DFT results

A (0 1 0) slab of ZrTe₂ (zirconium ditelluride) (C2/m, No. 12) (thickness t = 7.7 Å) was studied in vdW-DF3-opt1, where its computed VBM–CBM gap equals 0.00 eV.